Computed values

gaseous YCl3(CO), name: carbonyltrichloroyttrium by binary-encounter-Bethe (BEB) theory on Hartree-Fock orbitals with an ωB97M-V threshold (remark: not checked against measurements; Hartree-Fock's electronic state may differ from DFT's) => peak electron-impact total ionization cross section (TICS) 15.3 Å², peak position of the electron-impact ionization cross section 74 eV